Simulation summary

- N₂H₄* → 2 NH₂* on (CH₃)₃CN-precovered Mo(110) (1.7 (CH₃)₃CN/nm²), simulation cell of 1.75 nm² in the surface plane: harmonic transition-state theory on optB88-vdW//rev-vdW-DF2 (remark: the same calculation in rev-vdW-DF2 missed its lab check on clean surfaces' barriers; any barrier to entering the layer is left out) log10 of the reaction probability per collision from the gas (300 °C, if the layer doesn't block it) 0.0